When CsLiCdSe2 in Cm is calculated with LDA, the mean electron mass is 0.20 electron masses.
When In2O2ClBr in Pmm2 is calculated with vdW-DF-C09, the mean electron mass is 0.31 electron masses.